First-principles data

According to r²SCAN+rVV10, a rearranged form of bare C54-TiSi2(001), after adsorbing 3.8 Cl per nm² (1.57 nm² cell) (remark: a rebuilt layer, which a real surface needn't reach; from a provisional projection) has a mean ICOHP of the intact back bonds to Si, Ti before the modification (surface Ti bonded to 1 Cl of the added atoms) of -1.87 eV and a mean ICOHP of the intact back bonds to Si, Ti after the modification (surface Ti bonded to 1 Cl of the added atoms) of -1.48 eV.
According to r²SCAN-D4//ωB97X-D3(BJ), the gas-phase dissociative ionization e⁻ + AlCl3(NCMe) → AlCl3 + MeCN⁺ + 2 e⁻ (NCMe: acetonitrile) (remark: not checked against measurements) has a thermochemical threshold energy at 0 K of 12.95 eV.
At the LAK on r²SCAN geometries level, an O atom (bonded to 2 In and 1 Zn; to 2 In and 2 Zn without the defect; 3.08 Å from the defect) at an O vacancy (charge +2; the missing O was bonded to 2 In and 1 Ga; nearest metals In at 2.2 Å, In at 2.5 Å, Ga at 3.0 Å, Ga at 3.1 Å and In at 3.3 Å) in amorphous phase of In-Ga-Zn-O with 3:1:2 cation stoichiometry (remark: such values missed their lab check; a learned potential made the glass; includes a lasting rearrangement of the glass; the sign means little, as η is near 1) shows a quadrupole coupling C_Q of ¹⁷O of -4.11 MHz.
At the ωB97M-V//r²SCAN+rVV10 level, the reaction O-H* + HfCp(NMe2)3 → O-Hf(C5H5)(NMe2)2* + HNMe2 (HfCp(NMe2)3 = (cyclopentadienyl)tris(dimethylamido)hafnium) at a full inhibitor layer of acetic acid (bound by AcOH + OH* → C2H3O2* + H2O; 3.4 per nm²) on amorphous SiO₂ surface with an OH density of 4.1 nm⁻² (1.45 nm² cell) (remark: not checked against measurements; one patch of a glass that a learned potential made; the slab has a lower form) shows a reaction energy (from the separated reactants to the adsorbed products) of -0.56 eV and a reaction energy (from the separated reactants to the separated products) of -0.59 eV.
At the a collision-limit estimate on CCSD(T)//PBE0-D3(BJ) level, the gas-phase reaction InCpCl2 → InCpCl + Cl (remark: not checked against measurements) shows a log10 of an upper bound on the high-pressure rate constant in s⁻¹ (200 °C) of -21.7, a log10 of an upper bound on the high-pressure rate constant in s⁻¹ (300 °C) of -14.9 and a log10 of an upper bound on the high-pressure rate constant in s⁻¹ (400 °C) of -10.1.
According to DD-RSH-CAM, Si substituting for N in hexagonal BN (remark: a charge may not be stable; this method missed its lab check) has a lowest stable charge of -2 e.
According to r²SCAN+rVV10, AlMe2(OiPr) adsorbed on bare Rh(111) (coverage 1.01 per nm², intact) (remark: partly dissociated, with a bond stretched by over 18%; at best metastable, as a reacted form is lower in r2SCAN+rVV10) has a deformation energy of the surface of 0.22 eV, a deformation energy of the adsorbate of 2.55 eV, an interaction energy of the deformed adsorbate and surface of -5.50 eV and a nonlocal dispersion term of the adsorption energy of -0.77 eV.
According to transition-state theory on HSE06-D3(BJ)//r²SCAN+rVV10, the reaction [C2H3O2]* + WCl5 → Cl* + [C2H3O2]WCl4* at a full inhibitor layer of acetic acid (bound by AcOH + OH* → C2H3O2* + H2O; 5.4 per nm²) on amorphous Al₂O₃ surface with an OH density of 7.2 nm⁻² (1.11 nm² cell, gas at 10 Pa) (remark: not checked against measurements; from a constrained structure, not a true saddle; one patch of a glass that a learned potential made; other bonds change too; the product can fall back, so it assumes a further step that takes 1 s; the reference layer relaxed to a lower form; the slab has a lower form; with estimated vibrations) has a log10 of the net rate per site in s⁻¹, ignoring competing reactions (250 °C) of -12.3, a log10 of the net rate per site in s⁻¹, ignoring competing reactions (400 °C) of -12.5 and a log10 of the net rate per site in s⁻¹, ignoring competing reactions (550 °C) of -12.8.
At the r2SCAN level, a Si–O defect pair (Si_Ga–Oᵢ) in InGaZnO₄ (No. 10) (with its cations ordered, in its lowest form at each charge) (remark: not checked against measurements) shows a relaxation volume (charge -1, Fermi level at the valence band top) of 1.7 Å³, a relaxation volume (charge -1, Fermi level at the conduction band bottom) of -1.4 Å³, a slope of the formation energy with tensile biaxial strain in the (001) plane (charge -1, Fermi level at the valence band top) of -188 meV/% and a slope of the formation energy with tensile strain under uniaxial stress along [100] (charge -1, Fermi level at the valence band top) of -31 meV/%.
At the harmonic transition-state theory on rev-vdW-DF2 level, the dissociation of CH₃CCH* into CH₂CCH* and H* on N-terminated ε-TaN(101̄1) (remark: this method missed its lab check on barriers) shows a log10 of the forward rate constant in s⁻¹ (200 °C) of 9.1, a log10 of the forward rate constant in s⁻¹ (300 °C) of 9.8, a log10 of the forward rate constant in s⁻¹ (400 °C) of 10.3, a log10 of the backward rate constant in s⁻¹ (300 °C, per site at unit coverages) of 2.3 and a log10 of the reaction probability per collision from the gas (300 °C) of 0.0.
According to PBE0-D3(BJ), the gas-phase reaction AlCl3 + NH3 → AlCl2(NH2) + HCl (remark: not checked against measurements) has a reaction enthalpy at 298 K of 52.4 kJ/mol and a reaction entropy at 298 K and 1 bar of 4 J/(mol K).
According to r²SCAN+rVV10, the reaction C2H5O* + H2 → EtOH + H* at a full inhibitor layer of ethanol (bound by EtOH + OH* → C2H5O* + H2O; 5.9 per nm²) on amorphous HfO₂ surface with an OH density of 6.7 nm⁻² (1.19 nm² cell) (remark: one patch of a glass that a learned potential made; the reference surface relaxed to a lower form) has a H-O distance at the transition state (a bond that the reaction forms) of 1.18 Å, a H-Hf distance at the transition state (a bond that the reaction forms) of 2.05 Å, a H-H distance at the transition state (a bond that the reaction breaks) of 1.08 Å, a O-Hf distance at the transition state (a bond that the reaction breaks) of 2.24 Å, a lower bound on the transition state's imaginary frequency of 850 cm-1 and a zero-point correction to the transition-state energy (relative to the separated reactants) of 0.12 eV.